DFT results

Within ωB97M-V/SMD//B3LYP-D4 with no outer waters, [Au(CH3N5)(OH)(H2O)2]²⁺ dissolved in water (square planar, singlet, ligand bound by 1 ring N, protonated at ring N; ligand, in any protonation state: 5-aminotetrazolate) is found to have a partial charge on Au from IAO population analysis of 1.50 e, an intrinsic atomic orbital charge on the 5-aminotetrazolate ligand of 0.40 e, an IAO charge on the hydroxide ligand of -0.39 e, an IAO charge per coordinated H2O (avg.) of 0.24 e and an IAO charge on the most positive H of 0.471 e. An In atom (bonded to 6 O; 2.60 Å from the defect) at an O vacancy holding two H (charge +2; as one H on metal and a hydroxyl; the missing O was bonded to 2 In, 1 Ga and 1 Zn; nearest metals In at 2.0 Å, Zn at 2.1 Å, Ga at 2.3 Å, In at 2.8 Å and Zn at 3.2 Å) in InGaZnO4 in the amorphous state was studied in HSE06 on r²SCAN geometries (remark: such values missed their lab check, which had only other elements; a learned potential made the glass), where its nuclear quadrupole interaction constant C_Q(¹¹⁵In) equals 196 MHz. individual Re atom on a free-standing 1H-WSe2 membrane with a single-atom W vacancy (where it lands from above, in a periodic sheet of 80 atoms) was studied in r²SCAN+rVV10, where its HOMO energy relative to the vacuum level on the atom's side equals -4.22 eV and its absolute LUMO level on the vacuum scale, atom side equals -3.75 eV. Within r²SCAN+rVV10, the reaction [I]* + HfCl4 → Cl* + [I]HfCl3* at a full inhibitor layer of iodoethane (bound by EtI → C2H5* + I*; 1.7 per nm²), less one molecule per cell, on OH-terminated amorphous HfO2 (6.7 OH nm⁻²) (1.19 nm² cell) (remark: one patch of a glass that a learned potential made) is found to have an atoms-in-molecules (AIM) charge of the reacting I atom at the transition state of -0.59 e and an atoms-in-molecules (AIM) charge of the reacting Cl atom at the transition state of -0.71 e. Within PW6B95-D3(BJ)//ωB97X-D3(BJ), the gas-phase reaction MoH2Cp2 + Si(OH)(NH2)3 → MoH2(OSi(NH2)3)Cp + CpH (second reactant: a molecular model of a silanol on nitride; surface modeled: silicon nitride) (remark: not checked against measurements) is found to have an activation enthalpy at 298 K relative to the separated reactants on the singlet surface of 160.5 kJ/mol. Se occupying the Si lattice site at a (4,4)-type quadruple Shockley fault lying in the (0001) plane of silicon carbide (P6_3mc, no. 186) (4H polytype, Zhdanov numbers counted towards the Si face, charge 0) was studied in HSE06 on r²SCAN geometries (VASP) (remark: not checked against measurements; a lower structure may be missing), where its segregation energy E_seg from a cubic site in the bulk to the site nearest the stacking-fault plane (negative values indicate attraction) equals 0.208 eV and its E_seg at the lowest-energy site near the fault (referenced to the cubic site in the bulk, negative means bound) equals -0.039 eV. One Ne atom in densified glassy SiO2 was studied in PBE0-D3(BJ) on r²SCAN+rVV10 geometries (remark: not checked against measurements; the glass is a bond-switching model), where its median permeation barrier over 5 cells (highest point on the lowest-barrier path through the glass, relative to the free gas) equals 0.98 eV and its median migration energy E_m of 5 model cells (deepest site to the peak of the lowest-barrier path across the glass) equals 1.06 eV. Within DFT-PBEsol, Zn and Ta co-doped wurtzite AlN (4.17% and 2.08% of cation sites, respectively) (stress-free, one quasi-random Al45Zn2TaN48 cell, single domain) (remark: the same calculation in r2SCAN+rVV10 missed its lab check) is found to have a 33 component of the piezoelectric strain tensor d of 6.7 pm/V, a 31 component of the piezoelectric strain tensor d of -2.7 pm/V, a 15 component of the piezoelectric strain tensor d of -3.2 pm/V and an effective d33,f of a film clamped by its substrate, along c of 4.88 pm/V. The band of the antisymmetric Sn-H stretch of SnH3 bonded to Si (2 modes per cell) at the reacting site after the step SnH4(g) → SnH3* + H* (at an adatom and the nearest rest atom (bare Si and bare Si)) on clean Si(111)-2×2 with adatoms (1.5 nm² cell) was studied in rev-vdW-DF2 (remark: not checked against measurements; the product may have lower forms), where its IR intensity per cell from the dynamic dipole normal to the surface equals 0.3 km/mol. The reaction N-H* + CoCp2 → N-Co(C5H5)* + CpH (CoCp2 = bis(cyclopentadienyl)cobalt) on amorphous Si3N4 with 4.3 NH2 and 4.3 NH per nm² (1.16 nm² cell) was studied in HSE06-D3(BJ)//r²SCAN+rVV10 (remark: r2SCAN+rVV10 missed its lab check on barriers; a lower path may exist; a spin crossing wasn't calculated; its edge-sharing tetrahedra may be unusually reactive; its electronic state is in doubt; one patch of a glass that a learned potential made; the slab has a lower form), where its surface reaction barrier starting from the adsorbed state equals 1.48 eV and its apparent activation energy relative to the separated reactants equals 0.69 eV. the gas-phase reaction TiCpH(OMe)2 → TiCp(OMe) + MeOH was studied in r²SCAN-D4//PBE0-D3(BJ) (remark: not checked against measurements), where its reaction enthalpy ΔH_r at T = 298 K equals 256.7 kJ/mol. hcp Ru(0001) with an ordered adlayer of one H atom per primitive surface cell (primitive surface cell) was studied in PBEsol + Boltzmann transport (remark: the same calculation in r2SCAN missed its lab check; the layer's order was imposed; the layer has no moiré or disorder to scatter from), where its complement of the specularity parameter, 1 - p (0 for specular scattering) equals 0.018 and its slope of film resistivity versus inverse thickness per surface, thick-film limit equals 0.13 μΩ cm nm. a perfect crystal of bcc Mo (pulled normal to (112) at 0 K with the lateral lattice held and no shear, in its smallest cell, which allows no slip, tension positive) was studied in DFT-r2SCAN, where its normal stress at 0% strain equals -0.1 GPa, its normal stress at 3% strain equals 11.5 GPa, its normal stress at 6% strain equals 20.5 GPa, its normal stress at 9% strain equals 27.5 GPa, its normal stress at 12% strain equals 32.7 GPa and its normal stress at 15% strain equals 36.4 GPa. Within RPBE//rev-vdW-DF2, the surface reaction CH3C(O)CHCCH2_ads → CH3CCHCCH2_ads + O_ads on Al3Sc(111), Al/Sc termination (remark: not checked against measurements) is found to have a reaction energy with each species adsorbed separately of -1.24 eV. Within PBE0-D3(BJ)//ωB97X-D3(BJ), the gas-phase dissociative ionization e⁻ + SiF(OSiH3) → Si(OSiH3)⁺ + F + 2 e⁻ (remark: not checked against measurements) is found to have a thermochemical reaction threshold ΔE(0 K) of 12.71 eV. Within r²SCAN+rVV10, a free-standing (11-20) film of 7 cation layers cut from wurtzite (P63mc) AlN (bare) (remark: not checked against measurements) is found to have a surface stress along the 4.97 Å cell edge (tensile positive) of -0.79 N/m, a surface stress σ_s perpendicular to the 4.97 Å cell vector (negative if compressive) of -0.80 N/m and an absolute in-plane shear surface stress parallel to the 4.97 Å cell edge of 0.00 N/m.